compound, space group, method, remark, net spin moment [Bohr magnetons per atom]
Zn3HgS4, Pmn2_1, r²SCAN, -, 0.0
zincblende MgS, -, r²SCAN, -, 0.0
Li6Zn3B4O12, P-1, r²SCAN, -, 0.0
CrWV2, Immm, r²SCAN, -, 0.0
Be8Si8BiSb15, C2, HSEsol, -, 0.0
Zn16Mg16TeS31, Imm2, r2SCANh, -, 0.0
Na2GeO3, Cmc2_1, r²SCAN, -, 0.0
PdAs2O6, P-31m, HSE, -, 0.0
B31AsN32, Imm2, HSE06+D3, -, 0.0
MnGe2Se4, C2/m, HSE06+D3, -, 0.0
Bi3TeO9B, P6_3, r²SCAN, -, 0.0
Cs2PSe5, P-1, r2SCAN+rVV10, -, 0.0
As4Te3S3, Pmc2_1, r2SCAN+rVV10, -, 0.0
Cd2Hg, I4/mmm, r²SCAN, -, 0.0
La3RuGe3, C2/m, r²SCAN, the magnetic order is undecided, 0.0
Te2SeO7, Pmn2_1, r2SCAN+rVV10, -, 0.0
TiNi7Bi16O48, C2/m, r2SCAN+U, the magnetic order is undecided, 0.0
ZnSO4, F-43m, r2SCAN+rVV10, -, 0.0
In15BiTe8Se16, Cm, HSEsol, -, 0.0
La3SmFe4O12, Pm, r2SCAN+U, 4f moments left out, 0.0
BeNb2Si, Amm2, r²SCAN, -, 0.0
Sr4Mg4HgCo3P8O32, P1, r2SCAN+U, the magnetic order is undecided, 0.1
SbSiTe3, R-3, r²SCAN, -, 0.0
SnFe6Ge, P4/mmm, r²SCAN, -, 1.9